{"formula": "substitutional N on an O site near the amorphous HfO₂/amorphous InGaZn₄O₇ interface", "case": "d = 5.5 Å from interface 2 into a-HfO₂, local coordination 4 × Hf", "xc": "TASK", "remark": "one site in one model; includes a wider rearrangement of the stack; not converged with the cell's size; the same calculation in HSE06 missed its lab check", "(+5/+4) charge transition level above the VBM of amorphous InGaZn₄O₇ [eV]": 1.58, "(+4/-1) charge transition level above the VBM of amorphous InGaZn₄O₇ [eV]": 1.39}
{"formula": "C_O with added H near the a-Al₂O₃/a-InGaZn₄O₇ interface", "case": "d_int = 0.3 Å (in a-Al₂O₃, from interface #1)", "xc": "HSE", "remark": "one site in one model; one charge is only metastable; includes a wider rearrangement of the stack; this method missed its lab check", "(+3/+2) charge transition level above the VBM of amorphous InGaZn₄O₇ [eV]": 3.26}